Compound  Space group  System  Functional  Work function [eV]
Ta2C  -  (10-10) film, about 8 Å thick  DFT-LDA  3.3
PdMgO2 (10-10)  R-3m  3.5 Å film  DFT-LDA  5.2